HSE06, with r2SCAN's spin-orbit correction run on sodium mercury tin selenide Na2HgSnSe4 [#82], wavelength: 470, thickness: 500, diameter: 20, bias: 1.2, gap: HSE06, bands: semilocal finished: calculated bandgap of the photodiode absorber = 1.90 eV
r2SCAN+rVV10 run on CaNdAlO4 [Cmcm] finished: mass per unit volume = 5.62 g/cm3, decomposition energy (negative if stable) = 23 meV per atom; vs experiment: CaNdAlO4 (K2NiF4 type, I4/mmm): density = 5.52 g/cm³
DFT-r2SCAN run on scandium titanium nitride ScTi4N5 [#87] finished: magnetic moment = 0.00 μB per atom
DFT-r2SCAN run on BaCdSbF [P4/nmm] finished: r2SCAN-calculated ε_inf = 8.01
r2SCAN+rVV10 run on BiPtTe [Pmn21] finished: volume per atom = 26.1 Å^3/atom
DFT-r2SCAN run on molybdenum aluminum germanide MoAlGe [#153] finished: r2SCAN square-wire resistivity ρ (w = 8 nm, T = 300 K, any SOC correction included) = 50.7 uOhm cm, τ_Drude (300 K, r2SCAN, SOC-corrected where applicable) = 9.7 fs, ρph(77 K) from Ziman's formula (r2SCAN, with any SOC correction) = 7.50 uOhm cm, plasma frequency ωp (r²SCAN, with any spin-orbit correction) = 2.78 eV, temperature coefficient of the phonon-limited resistivity at 300 K = 0.384 % per K, r2SCAN electrical resistivity anisotropy ratio (max/min, including any SOC correction) = 2.21
strained cells' levels (r2SCAN, without spin-orbit coupling) run on Zn2Si2AsP3 [C2], temperature: 600, bands: hse06, carriers: holes, doping: 19 finished: valence-band deformation potential = 1.3 eV
r2SCAN+rVV10 run on PtGeSe [Pca21], (010) surface finished: E_surf = 0.90 J/m2
r2SCAN+U run on CrNbO4 [C2/m] finished: volume per atom = 12.6 Å^3/atom
DFT-r2SCAN run on hafnium silicide Hf5Si3 [#193] finished: volume per atom = 18.3 Å^3/atom
DFT-r2SCAN run on lithium zinc germanide Li6ZnGe2 [#12] finished: mass per unit volume = 2.80 g/cm3, decomposition energy (negative if stable) = 34 meV per atom, cohesive energy of the solid = 2.42 eV/atom, density of states at the Fermi level = 0.17 per eV per atom
r2SCAN+U run on lanthanum manganese indium oxide LaMnInO5 [#55], (121) slab finished: E_surf = 1.23 J/m2
DFT-r2SCAN run on Li4BiFeTe2O12 [P1] finished: ΔHf = -1.53 eV/atom
DFT-r2SCAN run on scandium germanide Sc5Ge3 [#193] finished: electron-phonon resistivity at 300 K along the direction of highest conductivity = 85.27 uOhm cm
DFT-r2SCAN run on SbP3O9(111) [#9] finished: E_surf = 0.60 J/m2
DFT-r2SCAN run on calcium zinc silicide Ca2Zn2Si3 [#63], (041) slab finished: E_surf = 0.83 J/m2